PtCu2, film, in (001) orientation,, about 11 Å thick, with iron in place of the outermost copper; DFT-PBEsol; mean NN distance 2.582 Å; separation of the outermost nuclei along the surface normal 9.382 Å; shortest interatomic distance between a substituted site and the remainder of the film 2.612 Å
HgPo (P3121), (10-10) surface, 9.3 Å film; DFT-PBEsol; mean NN distance 2.857 Å; film thickness measured between the outermost atomic centers 8.191 Å; shortest interatomic distance 2.790 Å
HfTaC2 (P4/nmm), (100) surface, 8.0 Å film; DFT-PBEsol; mean NN distance 2.165 Å; film thickness measured between the outermost atomic centers 6.454 Å; shortest interatomic distance 2.098 Å
(11-20) TiNbMo surface (P3m1, trigonal), 11.2 Å slab; DFT-r2SCAN; mean NN distance 2.656 Å; film thickness measured between the outermost atomic centers 8.901 Å; shortest interatomic distance 2.599 Å
ZrTi2Mn (P4/mmm), (110) surface, 4.2 Å film; DFT-r2SCAN; mean NN distance 2.477 Å; film thickness measured between the outermost atomic centers 2.072 Å; shortest interatomic distance 2.315 Å
(0001) GaP surface (R-3m, rhombohedral), 19.1 Å slab; DFT-r2SCAN; mean NN distance 2.302 Å; film thickness measured between the outermost atomic centers 16.75 Å; shortest interatomic distance 2.206 Å
RuSbAs (P21/c), (010) surface, 6.4 Å film; DFT-r2SCAN; mean NN distance 2.471 Å; film thickness measured between the outermost atomic centers 5.083 Å; shortest interatomic distance 2.377 Å
(11-20) Ag3Cu2Al3 surface (R3m, rhombohedral), 7.1 Å slab; DFT-r2SCAN; mean NN distance 2.592 Å; film thickness measured between the outermost atomic centers 5.692 Å; shortest interatomic distance 2.391 Å
(11-20) ordered Hg0.5Zn0.5Se0.5Te0.5 surface (P3m1, trigonal), 4.3 Å slab; DFT-r2SCAN; mean NN distance 2.525 Å; film thickness measured between the outermost atomic centers 3.065 Å; shortest interatomic distance 2.374 Å
(1 0 0) SrHfIr2Al surface (I-4m2, tetragonal), 12.7 Å slab; DFT-r2SCAN; mean NN distance 2.684 Å; film thickness measured between the outermost atomic centers 10.73 Å; shortest interatomic distance 2.481 Å
PtAg3, film, in (11-20) orientation,, approximately 8 Å thick, {110} in cubic notation, with copper replacing the outermost silver; DFT-PBEsol; mean NN distance 2.574 Å; separation of the outermost nuclei along the surface normal 6.500 Å; shortest interatomic distance between a substituted site and the remainder of the film 2.549 Å
(0 1 0) CsLiCdO2 surface (P-1, triclinic), 5.6 Å slab; DFT-HSE06; mean NN distance 2.169 Å; film thickness measured between the outermost atomic centers 3.821 Å; shortest interatomic distance 1.911 Å
(1 0 1) Zn2SiO4 surface (I-42m, tetragonal), 4.0 Å slab; DFT-HSE06; mean NN distance 1.695 Å; film thickness measured between the outermost atomic centers 2.595 Å; shortest interatomic distance 1.619 Å
BaLa2Se3 (P-3m1), (10-10) surface, 3.8 Å film; DFT-r2SCAN; mean NN distance 2.804 Å; film thickness measured between the outermost atomic centers 2.049 Å; shortest interatomic distance 2.687 Å
(1 0 0) KLiZnTe2 surface (I-4m2, tetragonal), 4.3 Å slab; DFT-r2SCAN; mean NN distance 2.753 Å; film thickness measured between the outermost atomic centers 4.988 Å; shortest interatomic distance 2.540 Å
(0 0 1) Pd3Ag8 surface (C2/m, monoclinic), 9.8 Å slab; DFT-r2SCAN; mean NN distance 2.802 Å; film thickness measured between the outermost atomic centers 8.917 Å; shortest interatomic distance 2.783 Å